Computed values

crystal  space group  system  functional  remark  result
Cr2LaP2  I4/mmm  vanadium-on-Cr substitution, substituted fraction x = 1/10  DFT (PBEsol)  -  density of states within about 0.4 eV of the Fermi level 0.910 states/eV per atom; spin polarisation near the Fermi level 21.79 %; net spin moment of the cell 6.268 μB; largest spin moment on one atom 0.760 μB
ZnNi2V  P4/mmm  Cd-on-Zn substitution (Cd_Zn), substituted fraction x = 1/8  r2SCAN+SOC  -  substitution energy 1.13 eV
Cu5Ge  Cmmm  (100) facet, t_film = 5.5 Å  HSE06 hybrid DFT  doubtful  density of states within about 0.2 eV of the Fermi level 0.363 states/eV per atom
Zr2Ru3PdSi3  Amm2  (010) surface, 16.3 Å film  HSE06 hybrid DFT  -  density of states within about 0.2 eV of the Fermi level 0.376 states/eV per atom
Ni5Fe2  R-3m  -  r2SCAN meta-GGA  -  density of states within about 0.2 eV of the Fermi level 1.012 states/eV per atom; spin polarisation near the Fermi level -72.43 %; largest spin moment on one atom 2.875 μB
W2Cr2CN3  P-6m2  -  PET-OMat-S (machine-learned potential)  -  formation energy -0.31 eV/atom
TiFe3C  Pm-3m  neutral Ti-on-Fe antisite, 35-atom cell, from the pure elements  HSE06 hybrid DFT  doubtful: it includes the strain energy of another functional's geometry  formation energy -1.14 eV
AlCo2Zr2  Immm  (010) facet, t_film = 10.4 Å  HISS  -  computed band gap 0.00 eV
Ir7Co3Fe2  Cmmm  -  AM05  -  density of states within about 0.4 eV of the Fermi level 1.259 states/eV per atom; spin polarisation near the Fermi level -4.37 %; largest spin moment on one atom 2.514 μB
BiCd2Tl6Sb  Pm  -  DFT (PBEsol)  -  volume 27.6 Å³/atom
Pt4TiS10  P-3m1  neutral S vacancy defect (VS) (site 4 of 5), 45-atom cell, μi = μi(pure element)  GAM  doubtful: it includes the strain energy of another functional's geometry  formation energy 0.70 eV
SnIr2  Pnma  -  SCAN  doubtful: it includes the strain energy of another functional's geometry  formation energy 0.11 eV/atom